Computed values

| crystal | space group | method | remark | r33 (electronic contribution) [pm/V] | r22 (electronic contribution) [pm/V] | r51 (electronic contribution) [pm/V] | r13 (electronic contribution) [pm/V] |
|---|---|---|---|---|---|---|---|
| WMo2Se6 | P3m1 | r²SCAN and r²SCAN+rVV10 | signs depend on the cell's orientation | 0.12 | 0.11 | -0.04 | -0.01 |